At the r²SCAN+rVV10 level, polar orthorhombic (Pca21) ZrO$_2$ with Er on 6.25% of the cation sites and compensating vacancies on 1.56% of the O sites ((001) layer under equibiaxial strain of +2%, one Zr$_{30}$Er$_2$O$_{63}$ special quasi-random cell, domain-wall-free switching with interchange of spacer and polar sublayers) shows a mean anion displacement relative to the cations of 0.485 Å and a path-averaged effective charge of an anion of -1.88 e.
At the RPBE//r²SCAN+rVV10 level, the reaction Hf(OiPr)3* + Cl* → Hf vacancy + HfCl(OiPr)3(g) at a top Hf atom (originally bonded to 4 O and 3 Cl) on Cl-terminated m-HfO$_2$(-111) (9.2 Cl nm⁻²) (periodic surface cell, 1.31 nm² in area) (remark: not checked against measurements; includes the strain of a crowded layer; may include a rearrangement of the surface) shows a desorption energy of the volatile etch product of -0.64 eV.
At the rev-vdW-DF2 level, adsorbed BH on the (100) surface of iridium (slab area 1.19 × 10⁻¹⁴ cm² per cell) (remark: at best metastable in rev-vdW-DF2) shows an adlayer formation energy per adsorbate at 23.5/nm², with gaseous BH$_3$ and H$_2$ as reference states of -1.60 eV.
According to rev-vdW-DF2, the reaction SiHCl3* → SiCl3* + H* on Ni/Si-terminated NiSi(111) precovered with 6.9 Cl per nm² (1.16 nm² cell) (remark: this method missed its lab check on clean surfaces' barriers; the barrier may be too high, as the path starts above the reactants' lowest state; the layer rearranges into a higher form than its reference, and a lower one may exist) has an E$_a$ from the adsorbed reactant of 1.10 eV and a TS energy vs. gas-phase reactant of 0.72 eV.
At the harmonic transition-state theory on r²SCAN+rVV10//rev-vdW-DF2 level, the reaction Hf(MeCp)2N* + H* → Hf(MeCp)N* + MeCpH* on Hf/N-terminated HfN(100) (MeCpH: 1-methylcyclopentadiene) (remark: the same calculation in rev-vdW-DF2 missed its lab check on barriers; an adsorbate's ring lies on the surface, and has nearly left its metal; the saddle is only one stage's, and another may be higher; the barrier may be far too high, as the path may not begin at the reactant's lowest pose; DFT didn't follow the whole path) shows a lg(k$_f$/s⁻¹) at 200 °C, site-normalised, unit coverages of -10.0, a lg(k$_f$/s⁻¹) at 300 °C, site-normalised, unit coverages of -6.0 and a lg(k$_f$/s⁻¹) at 400 °C, site-normalised, unit coverages of -3.2.
According to DFT (r2SCAN), a Zn atom (bonded to 4 O and 1 H; to 4 O without the defect; 2.11 Å from the defect) at interstitial H (charge -1; as H on metal; nearest metals Zn at 1.7 Å, Zn at 1.7 Å, Zn at 2.1 Å, Zn at 2.6 Å and In at 3.1 Å) in amorphous indium zinc oxide with an atomic In:Zn ratio of 1:5 (remark: such values missed their lab check; a learned potential made the glass; usually not the lowest form at this charge) has a ⁶⁷Zn quadrupolar coupling constant C_Q of 21.9 MHz and a η$_Q$ of 0.55.
According to RPBE//rev-vdW-DF2, the elementary step SiIOCH$_3$* → CH$_3$O* + SiI* over silicon-terminated ZrSi$_2$(021) indexed with c < a < b (remark: not checked against measurements) has a ΔE$_{rxn}$ (species adsorbed separately) of -0.71 eV.
At the DFT (r2SCAN) level, an O atom (bonded to 1 In, 2 Ga and 1 Zn; 3.71 Å from the defect) at interstitial H (charge +1; as a hydroxyl; nearest metals Ga at 2.5 Å, Ga at 2.5 Å, Zn at 2.6 Å, In at 2.7 Å and In at 2.7 Å) in amorphous indium gallium zinc oxide with an atomic ratio of In:Ga:Zn = 2:1:2 (remark: such values missed their lab check; a learned potential made the glass; includes a lasting rearrangement of the glass) shows a nuclear quadrupole coupling constant C_Q of ¹⁷O of -1.99 MHz and a η$_Q$ of 0.54.
At the PBE0-D3(BJ)//ωB97X-D3(BJ) level, W(CH$_3$)$_6$ + Si$_2$H$_6$ → W(SiH$_3$)(CH$_3$)$_5$ + SiH$_3$CH$_3$ (silylation, gas phase) (remark: not checked against measurements) shows a ΔH$_r$(T = 298 K) of -58.1 kJ mol⁻¹.
At the CCSD(T)//ωB97X-D3(BJ) level, dissociative electron attachment to gas-phase WF$_4$(OH) yielding WF$_3$(OH)⁻ + F (remark: not checked against measurements) shows a thermochemical threshold at 0 K of 3.16 eV.
According to ωB97M-V/C-PCM//B3LYP-D4, the aqueous reaction HOCl + H16OSi10 (SMILES O[SiH]1[SiH]2[SiH2][SiH]3[SiH2][SiH]([SiH2]2)[SiH2][SiH]1[SiH2]3) → HCl + H16O2Si10 (SMILES O[SiH]1O[SiH]2[SiH2][SiH]3[SiH2][SiH]([SiH2]2)[SiH2][SiH]1[SiH2]3) (undissociated molecules at 1 mol/L in pure water, no explicit solvent) (remark: checked against only a few measurements) has a reaction Gibbs energy Δ$_r$G at 25 °C of -419.4 kJ mol⁻¹.
According to harmonic transition-state theory on r²SCAN+rVV10//rev-vdW-DF2, HCOOH(a) → HCOO(a) + H(a) on the Ru(0001) surface with a preadsorbed chlorine density of 5.9 atoms/nm² (slab area 1.02 × 10⁻¹⁴ cm² per cell) (remark: the same calculation in rev-vdW-DF2 missed its lab check on clean surfaces' barriers; any barrier to entering the layer is left out) has a decadic logarithm of the reactive sticking coefficient at 300 °C in the absence of blocking by the layer of 0.0.
At the DFT (r2SCAN) level, an O vacancy with added N near the interface of HfO2/SiO2 on Si0.75Ge0.25(001) strained to Si (0.1 Å inside the amorphous SiO$_2$ layer, measured from interface 1 with the upper (001) face of Si$_{0.75}$Ge$_{0.25}$) (remark: one site in one model; not checked against measurements) shows a final-minus-initial energy of the passivation reaction, exchanging atoms with molecular N$_2$, at E$_F$ = E$_v$ + E$_g$/2 of Si$_{0.75}$Ge$_{0.25}$ of -0.90 eV and a reaction energy of passivation by NH$_3$ with 3/2 H$_2$ released (negative if exothermic), E$_F$ at mid-gap of Si$_{0.75}$Ge$_{0.25}$ of 0.09 eV.
At the RPBE//rev-vdW-DF2 level, the decomposition of surface-bound MoF$_5$ to surface-bound MoF$_4$ and F on Si-terminated Mo$_3$Si(110) bearing an F precoverage of 14.8 per nm² (slab area 1.35 × 10⁻¹⁴ cm² per cell) (remark: the layer has a lower arrangement that the search missed; the surface itself rearranges; the layer rearranges into a higher form than its reference, and a lower one may exist; may include a further rebuilding of the surface; only an estimate, as no saddle converged) shows a TS energy vs. gas-phase reactant of 2.76 eV.
At the r²SCAN on HSE06 geometries level, Cd$_\text{Mg}$ in magnesium monoxide (MgO) (charge +1, spin 1/2, about D2h symmetry, nucleus: O with 5 Mg at 2.09 to 2.15 Å and 1 Cd at 2.17 Å, 3.04 Å from the atom with the most spin, mean of 2 alike) shows a nuclear quadrupole coupling constant of ¹⁷O of -3.80 MHz and a net unpaired spin inside the atomic Voronoi polyhedron of 0.139 electrons.
According to hybrid DFT (HSE06), the (Ga$_\text{Zr}$ + V$_\text{O}$) complex in m-zirconium(IV) oxide (charge -2, spin 1/2, on the O site with 3 Zr at a mean 2.09 Å, about C1 symmetry, nucleus: Zr with 6 O at 2.11 to 2.26 Å, with the most spin) has a net unpaired spin inside the atomic Voronoi polyhedron of 0.436 electrons, a local s-channel spin population (PAW-sphere projection) of 0.032 electrons, a net p-electron spin within the atom's projector augmented-wave sphere of 0.001 electrons, a N$_d$↑ − N$_d$↓ in the atom's PAW sphere of 0.292 electrons and a N$_f$↑ − N$_f$↓ in the atom's PAW sphere of 0.001 electrons.
At the HISS level, an Al dangling bond (backed by three N) near the interface of Si$_3$N$_4$ on the polar faces of Al$_{0.25}$Ga$_{0.75}$N (0.7 Å into the Al0.25Ga0.75N from interface 1, the metal face, (0001), of Al0.25Ga0.75N against Si3N4, total charge 0, reaction: Al• + H2 → Al-H + H) (remark: one path at one site in one model; not checked against measurements) shows a reaction energy from isolated reactants to isolated products of 0.79 eV.
According to r²SCAN ΔSCF on r²SCAN+rVV10 geometries, a Br atom (bonded to Hf; Br-Hf 2.56 Å; one of 2 alike) of intact adsorbed HfBr4 on amorphous SiO$_2$ with surface densities of 2.1 OSi(CH3)3 and 2.1 OH per nm² (coverage = 0.69/nm2) (remark: not checked against measurements; one small patch, and a learned potential made the glass; the surface is metastable, as it has a lower form) has a chemical shift ΔE$_b$ of the bromine 3d5/2 binding energy relative to bromine bonded to hafnium in HfBr$_4$ vapour of -2.79 eV, an initial-state term of ΔE$_B$(Br 3d5/2) relative to Br attached to Hf in HfBr$_4$ gas of -1.99 eV and a final-state contribution to the Br 3d5/2 core-level shift relative to Br bonded to Hf in gas-phase HfBr$_4$ of -0.80 eV.
According to rev-vdW-DF2//r²SCAN+rVV10, the reaction Si-H* + SiH2(NMe2)2 → Si-SiH2(NMe2)* + HNMe2 (ligand exchange on a hydrogen-ended surface) on hydrogen-passivated Si(100)-2×1 surface with one H bonded to each dimer Si atom (simulation box cross-sectional area: 1.18 nm2) (remark: not checked against measurements; the by-product is still bonded) has an energy change on going from infinitely separated reactants to surface-bound products, before any desorb of 0.32 eV.
According to DFT (r2SCAN), interstitial Cl in non-crystalline Ga-Zn oxide of metal ratio Ga:Zn = 5:1 (mean value over the sites) (remark: a learned potential made the glass; not checked against measurements; a lower hop is often missed; one hop doesn't show how mobile it is) has a lowest single-hop migration barrier of Cl, charge -1 of 1.21 eV.
At the DFT (r2SCAN) level, vanadium diffusion via vacancies in orthorhombic rhodium monosilicide (RhSi) [Pnma, no. 62] (Rh-site species + V_Rh pair, cell setting with b < a < c) (remark: not checked against measurements; an upper bound; activation energies built on it missed their lab check) shows an energy barrier for migration parallel to [010] of 3.04 eV, an upper limit of the migration energy within the (001) plane of 3.16 eV, an upper bound on the migration barrier for three-dimensional diffusion of 3.32 eV and a peak energy of the highest impurity–vacancy exchange step, measured from the most strongly bound impurity–vacancy pair of 2.21 eV.
At the HSE06 at r²SCAN's lattice level, the (O$_\text{P}$ + Si$_\text{In}$) complex in indium monophosphide (InP) (charge +2, Cs symmetry, local vibrational mode: the highest of 7 found about its light atoms, mainly a stretch of Si-O) (remark: the defect has a further local mode, which wasn't calculated) shows an ω$_{harm}$ (64-site cell, 1 k-point) of 887 1/cm.
At the r²SCAN on r²SCAN+rVV10 geometries level, an I atom (in I2Ti; bonded to Ti; accepting an H bond from O; one of 2 alike) of the adsorbed product of the step O-H* + O-TiI3* → (O)2TiI2* + HI (earlier: TiI4 binds at O-H and loses I as HI) on hydroxylated anatase TiO$_2$ (001) facet with 4.7 singly coordinated OH groups per nm² (coverage = 0.78/nm2) (remark: the real surface's full reconstruction is left out; the product may have lower forms) shows a ground-state partial charge on I from Bader analysis of -0.47 e, a final-state partial charge on I from Bader analysis, including the charge of the core hole of 0.16 e and an increase in the adsorbate's Bader electron population with the core hole (an overestimate of the charge transfer) of 0.26.
At the rev-vdW-DF2 level, MoCp2Cl2 adsorbed on Mo(110) precovered with 1.7 (Cp) per nm² (1.75 nm² cell) (remark: this method missed its lab check on clean surfaces; an adsorbed state may be short-lived; it may split as it lands) shows a change in adsorbate binding energy from the clean surface (positive = weakened, negative = strengthened) of 0.73 eV.